First-principles data

1. Zr2TiAl3 [P63/mmc]: PET-MAD-S 1.6 (machine-learned potential) (remark: without LO-TO splitting) highest optical phonon frequency at Γ 419 cm-1
2. Ti6MoCo5 [Immm]: EAM (force field) (remark: without LO-TO splitting) highest optical phonon frequency at Γ 298 cm-1
3. V2NiSi2 [C2/m]: PET-OMat-S (machine-learned potential) (remark: without LO-TO splitting) highest optical phonon frequency at Γ 490 cm-1
4. Cd5SeTe4 [Imm2]: bond-order (force field) (remark: without LO-TO splitting) highest optical phonon frequency at Γ 211 cm-1
5. PtAg5 [P-62m]: PET-OMAD-S (machine-learned potential) (remark: without LO-TO splitting) highest optical phonon frequency at Γ 179 cm-1
6. Ta2Pt [I4/mmm]: PET-OMAD-S (machine-learned potential) (remark: without LO-TO splitting) highest optical phonon frequency at Γ 181 cm-1
7. CaMgCu [Pbcm]: MACE-MPA-0 (machine-learned potential) (remark: without LO-TO splitting) highest optical phonon frequency at Γ 265 cm-1
8. Na2CdSTe [P3m1]: PET-OMat-S (machine-learned potential) (remark: without LO-TO splitting) highest optical phonon frequency at Γ 237 cm-1
9. Mo3RuCo2Si3 [P3m1]: MACE-MPA-0 (machine-learned potential) (remark: without LO-TO splitting) highest optical phonon frequency at Γ 302 cm-1
10. Ge2PtSe2Te2 [C2/m]: rVV10 (remark: without LO-TO splitting) highest optical phonon frequency at Γ 239 cm-1
11. TaNbPd [P4/nmm]: PBEsol (remark: without LO-TO splitting) highest optical phonon frequency at Γ 252 cm-1
12. W4Mo3 [C2/m]: MACE-MPA-0 (machine-learned potential) (remark: without LO-TO splitting) highest optical phonon frequency at Γ 241 cm-1
13. MnRhTe [F-43m]: PET-OMat-S (machine-learned potential) (remark: without LO-TO splitting) highest optical phonon frequency at Γ 181 cm-1
14. Zr3C2N [P-3m1]: MACE-MPA-0 (machine-learned potential) (remark: without LO-TO splitting) highest optical phonon frequency at Γ 591 cm-1
15. TaMo6 [I4/mmm]: SevenNet-0 (machine-learned potential) (remark: without LO-TO splitting) highest optical phonon frequency at Γ 195 cm-1
16. Au2Cu2Sn [P4/mbm]: PET-OMat-S (machine-learned potential) (remark: without LO-TO splitting) highest optical phonon frequency at Γ 198 cm-1
17. Hg2Zn3Se4Te [R3m]: PBEsol (remark: without LO-TO splitting) highest optical phonon frequency at Γ 225 cm-1
18. Mg5Rh6Sn [Cmmm]: MACE-MPA-0 (machine-learned potential) (remark: without LO-TO splitting) highest optical phonon frequency at Γ 283 cm-1
19. Sc5HfZn6 [Cmmm]: PET-OMat-S (machine-learned potential) (remark: without LO-TO splitting) highest optical phonon frequency at Γ 229 cm-1
20. Bi5Sb7 [Cm]: PBEsol (remark: without LO-TO splitting) highest optical phonon frequency at Γ 147 cm-1
21. Ag3Cu2Al3 [R3m]: PET-MAD-S 1.6 (machine-learned potential) (remark: without LO-TO splitting) highest optical phonon frequency at Γ 340 cm-1
22. K2NbCl2Br4 [C2/m]: PET-MAD-S 1.6 (machine-learned potential) (remark: without LO-TO splitting) highest optical phonon frequency at Γ 316 cm-1
23. AlPSe3 [R3]: PET-OMAD-S+D3(BJ) (machine-learned potential) (remark: without LO-TO splitting) highest optical phonon frequency at Γ 400 cm-1
24. LaMn6Sn4Ge2 [P6/mmm]: MACE-MPA-0 (machine-learned potential) (remark: without LO-TO splitting) highest optical phonon frequency at Γ 207 cm-1